Formula, Space group, Functional, Remark, Magnetic moment per atom [μB per atom]
tetragonal Sr2AlO4, "I4/mmm, tetragonal", r²SCAN, -, 0.14
orthorhombic GdCd5, "Cmmm, orthorhombic", r²SCAN, -, 0.00
rhombohedral Y16HfZr15O56, "R-3m, rhombohedral", r²SCAN, -, 0.00
hexagonal Zn2TaN3, "P6_3mc, hexagonal", r²SCAN, -, 0.00
spinel CdAl2S4, "Fd-3m, cubic", r2SCAN+rVV10, -, 0.00
orthorhombic PbTi2O6, "Pbcn, orthorhombic", r2SCAN+rVV10, -, 0.00
rhombohedral Zr2Ni3Al5, "R3m, rhombohedral", r²SCAN, -, 0.00
tetragonal Nb3Mo5, "P4/mmm, tetragonal", r²SCAN, -, 0.00
Al7W8TcO32, Cm, r2SCAN+U, the magnetic order is undecided, 0.04
cubic UB12, "Fm-3m, cubic", r2SCAN+rVV10, -, 0.00
rhombohedral SbAsTe3, "R3m, rhombohedral", rev-vdW-DF2, -, 0.00
rhombohedral Fe8Al, "R-3, rhombohedral", r²SCAN, -, 2.24
tetragonal SmScSi, "I4/mmm, tetragonal", r²SCAN, 4f moments left out, 0.32
cubic GeTe, "F-43m, cubic", HSEsol, -, 0.00
cubic PbZn7In16O32, "P-43m, cubic", r2SCANh, -, 0.00
orthorhombic Sc3Pt5, "Cmmm, orthorhombic", r²SCAN, -, 0.00